Simulation summary

[transition-state theory on optB88-vdW//r2SCAN+rVV10] Cu₂O(100) with 5.6 bridging OH/nm² (model of native copper oxide), bis(ethylcyclopentadienyl)ruthenium adsorbed on a full inhibitor layer of acetylacetone (enol) (bound by Hacac + OH* → C5H7O2* + H2O; 2.8 per nm²), less one molecule per cell,, 1.43 nm² cell (remark: not checked against measurements; with estimated vibrations): Arrhenius activation energy for molecular desorption (250 °C) = 0.99 eV, log10(k_des/s⁻¹) for molecular desorption at 150 °C = 6.4, log10(k_des/s⁻¹) for molecular desorption at 250 °C = 8.7, log10(k_des/s⁻¹) for molecular desorption at 350 °C = 10.2
[transition-state theory on r2SCAN+rVV10] amorphous Si₃N₄ with 4.3 NH₂ and 4.3 NH per 100 Å² of surface, (benzene)(1,3-cyclohexadiene)ruthenium adsorbed on a full inhibitor layer of acetylacetone (enol) (bound by Hacac + NH2* → C5H7O2* + NH3; 3.4 per nm²), less one molecule per cell,, 1.16 nm² cell (remark: not checked against measurements; one patch of a glass that a learned potential made; the slab has a lower form; with estimated vibrations): Arrhenius activation energy for molecular desorption (250 °C) = 0.58 eV, log10 of the frequency factor for molecular desorption in s⁻¹ at 250 °C = 17.9, log10(k_des/s⁻¹) for molecular desorption at 150 °C = 11.0, log10(k_des/s⁻¹) for molecular desorption at 250 °C = 12.4
[transition-state theory on r2SCAN+rVV10] bare Ru(0001) surface, RuO4 adsorbed on a full inhibitor layer of 1,2,4-triazole (bound by triazole → C2H3N3*; 3.8 per nm²), 1.57 nm² cell (remark: not checked against measurements; with estimated vibrations): Arrhenius activation energy for molecular desorption (250 °C) = 2.86 eV, log10 of the frequency factor for molecular desorption in s⁻¹ at 250 °C = 17.2, log10(k_des/s⁻¹) for molecular desorption at 150 °C = -16.9, log10(k_des/s⁻¹) for molecular desorption at 250 °C = -10.3, log10(k_des/s⁻¹) for molecular desorption at 350 °C = -5.9
[transition-state theory on optB88-vdW//r2SCAN+rVV10] amorphous Al₂O₃ surface bearing 7.2 OH groups per nm², SiHCl3 adsorbed, 1.11 nm² cell (remark: not checked against measurements; includes a surface proton's move; one patch of a glass that a learned potential made; the slab has a lower form): Arrhenius activation energy for molecular desorption (250 °C) = 0.86 eV, log10(k_des/s⁻¹) for molecular desorption at 150 °C = 7.3, log10(k_des/s⁻¹) for molecular desorption at 250 °C = 9.2, log10(k_des/s⁻¹) for molecular desorption at 350 °C = 10.6, log10(k_des/s⁻¹) for molecular desorption at 450 °C = 11.5
[transition-state theory on optB88-vdW//r2SCAN+rVV10] bare Mo(110) surface, H2 adsorbed, 1.12 nm² cell (remark: not checked against measurements): Arrhenius activation energy for molecular desorption (250 °C) = 0.30 eV, log10(k_des/s⁻¹) for molecular desorption at 150 °C = 10.9, log10(k_des/s⁻¹) for molecular desorption at 250 °C = 11.6, log10(k_des/s⁻¹) for molecular desorption at 350 °C = 12.1, log10(k_des/s⁻¹) for molecular desorption at 450 °C = 12.4
[transition-state theory on r2SCAN+rVV10] amorphous Ta₂O₅ surface bearing 4.7 OH groups per nm², tetrakis(tert-butoxo)hafnium adsorbed, 1.27 nm² cell (remark: not checked against measurements; crowded by its periodic images; one patch of a glass that a learned potential made; the slab has a lower form): Arrhenius activation energy for molecular desorption (250 °C) = 2.30 eV, log10 of the frequency factor for molecular desorption in s⁻¹ at 250 °C = 22.0, log10(k_des/s⁻¹) for molecular desorption at 150 °C = -5.4, log10(k_des/s⁻¹) for molecular desorption at 250 °C = -0.2, log10(k_des/s⁻¹) for molecular desorption at 350 °C = 3.4, log10(k_des/s⁻¹) for molecular desorption at 450 °C = 5.9
[transition-state theory on r2SCAN+rVV10] methylated amorphous SiO₂ with 2.8 Si-CH₃/nm² and 1.4 OH/nm² (model of SiOCH), MoOF4 adsorbed, 1.45 nm² cell (remark: not checked against measurements; one patch of a glass that a learned potential made; the slab may have a lower form): Arrhenius activation energy for molecular desorption (250 °C) = 0.80 eV, log10 of the frequency factor for molecular desorption in s⁻¹ at 250 °C = 17.1, log10(k_des/s⁻¹) for molecular desorption at 150 °C = 7.5, log10(k_des/s⁻¹) for molecular desorption at 250 °C = 9.3, log10(k_des/s⁻¹) for molecular desorption at 350 °C = 10.6, log10(k_des/s⁻¹) for molecular desorption at 450 °C = 11.4
[transition-state theory on HSE06-D3(BJ)//r2SCAN+rVV10] hydroxylated m-ZrO₂(-111) with 4.5 bridging OH/nm², H2O adsorbed on a full inhibitor layer of butanal (bound by butanal + H* → C4H9O*; 3.0 per nm²), 1.33 nm² cell (remark: r2SCAN+rVV10 missed its lab check on layers' densities and losses): Arrhenius activation energy for molecular desorption (250 °C) = 1.11 eV, log10(k_des/s⁻¹) for molecular desorption at 150 °C = 3.6, log10(k_des/s⁻¹) for molecular desorption at 250 °C = 6.1, log10(k_des/s⁻¹) for molecular desorption at 350 °C = 7.8, log10(k_des/s⁻¹) for molecular desorption at 450 °C = 9.0
[transition-state theory on r2SCAN+rVV10] bare TiN(100), isopropanol adsorbed, 1.16 nm² cell (remark: not checked against measurements; its electronic state is in doubt): Arrhenius activation energy for molecular desorption (250 °C) = 0.84 eV, log10 of the frequency factor for molecular desorption in s⁻¹ at 250 °C = 16.8, log10(k_des/s⁻¹) for molecular desorption at 150 °C = 6.8, log10(k_des/s⁻¹) for molecular desorption at 250 °C = 8.7, log10(k_des/s⁻¹) for molecular desorption at 350 °C = 10.0, log10(k_des/s⁻¹) for molecular desorption at 450 °C = 10.9
[transition-state theory on optB88-vdW//r2SCAN+rVV10] amorphous WO₃ slab with a surface OH density of 4.1 per nm², modeling the native oxide on tungsten, Hf(NO3)4 adsorbed, 1.46 nm² cell (remark: not checked against measurements; one patch of a glass that a learned potential made): Arrhenius activation energy for molecular desorption (250 °C) = 1.43 eV, log10(k_des/s⁻¹) for molecular desorption at 150 °C = 2.5, log10(k_des/s⁻¹) for molecular desorption at 250 °C = 5.8, log10(k_des/s⁻¹) for molecular desorption at 350 °C = 8.0, log10(k_des/s⁻¹) for molecular desorption at 450 °C = 9.6
[transition-state theory on optB88-vdW//r2SCAN+rVV10] amorphous HfO2 with 6.7 OH per nm², tetrakis(dimethylamido)hafnium adsorbed on a full inhibitor layer of iodoethane (bound by EtI → C2H5* + I*; 1.7 per nm²), less one molecule per cell,, 1.19 nm² cell (remark: not checked against measurements; one patch of a glass that a learned potential made; with estimated vibrations): Arrhenius activation energy for molecular desorption (250 °C) = 1.55 eV, log10(k_des/s⁻¹) for molecular desorption at 150 °C = 4.4, log10(k_des/s⁻¹) for molecular desorption at 250 °C = 7.9, log10(k_des/s⁻¹) for molecular desorption at 350 °C = 10.3
[transition-state theory on HSE06-D3(BJ)//r2SCAN+rVV10] model of the native oxide film on cobalt, wurtzite CoO(0001) with bridging OH at a surface density of 5.7 nm⁻², H2 adsorbed, 1.40 nm² cell (remark: not checked against measurements): Arrhenius activation energy for molecular desorption (250 °C) = 0.03 eV, log10(k_des/s⁻¹) for molecular desorption at 150 °C = 12.7, log10(k_des/s⁻¹) for molecular desorption at 250 °C = 12.8, log10(k_des/s⁻¹) for molecular desorption at 350 °C = 12.8, log10(k_des/s⁻¹) for molecular desorption at 450 °C = 12.8
[transition-state theory on rev-vdW-DF2//r2SCAN+rVV10] buckled-dimer p(2×2) phase of the clean (100) face of silicon, PCl3 adsorbed, 1.18 nm² cell (remark: this method missed its lab check on desorption): Arrhenius activation energy for molecular desorption (250 °C) = 0.81 eV, log10(k_des/s⁻¹) for molecular desorption at 150 °C = 7.2, log10(k_des/s⁻¹) for molecular desorption at 250 °C = 9.1, log10(k_des/s⁻¹) for molecular desorption at 350 °C = 10.3, log10(k_des/s⁻¹) for molecular desorption at 450 °C = 11.2
[transition-state theory on rev-vdW-DF2//r2SCAN+rVV10] bare W(110) surface, bis(cyclopentadienyl)dimethylhafnium adsorbed on a full inhibitor layer of butanethiol (bound by BuSH → C4H9* + S* + ½ H2; 2.7 per nm²), less one molecule per cell,, 1.48 nm² cell (remark: not checked against measurements; with estimated vibrations): Arrhenius activation energy for molecular desorption (250 °C) = 1.30 eV, log10(k_des/s⁻¹) for molecular desorption at 150 °C = 5.5, log10(k_des/s⁻¹) for molecular desorption at 250 °C = 8.4, log10(k_des/s⁻¹) for molecular desorption at 350 °C = 10.4
[transition-state theory on optB88-vdW//r2SCAN+rVV10] clean C54-TiSi₂(001), tetrakis(dimethylamido)hafnium adsorbed on a full inhibitor layer of acetylacetone (enol) (bound by Hacac → C5H7O2* + H*; 2.6 per nm²), less one molecule per cell,, 1.57 nm² cell (remark: not checked against measurements; the slab has a lower form; with estimated vibrations): Arrhenius activation energy for molecular desorption (250 °C) = 2.37 eV, log10(k_des/s⁻¹) for molecular desorption at 150 °C = -4.2, log10(k_des/s⁻¹) for molecular desorption at 250 °C = 1.3, log10(k_des/s⁻¹) for molecular desorption at 350 °C = 4.9
[transition-state theory on rev-vdW-DF2//r2SCAN+rVV10] Mo native oxide, modeled as a-MoO₃ with 4.1 OH/nm², MoCl5 adsorbed on a full inhibitor layer of butanethiol (bound by BuSH + OH* → C4H9S* + H2O; 4.1 per nm²), 1.46 nm² cell (remark: not checked against measurements; one patch of a glass that a learned potential made; with estimated vibrations): Arrhenius activation energy for molecular desorption (400 °C) = 0.55 eV, log10(k_des/s⁻¹) for molecular desorption at 250 °C = 11.2, log10(k_des/s⁻¹) for molecular desorption at 400 °C = 12.4, log10(k_des/s⁻¹) for molecular desorption at 550 °C = 13.2
[transition-state theory on rev-vdW-DF2//r2SCAN+rVV10] bare Cu(111) surface, MoCl5 adsorbed, 0.88 nm² cell (remark: this method missed its lab check on desorption): Arrhenius activation energy for molecular desorption (250 °C) = 2.53 eV, log10(k_des/s⁻¹) for molecular desorption at 150 °C = -12.6, log10(k_des/s⁻¹) for molecular desorption at 250 °C = -6.9, log10(k_des/s⁻¹) for molecular desorption at 350 °C = -3.0, log10(k_des/s⁻¹) for molecular desorption at 450 °C = -0.2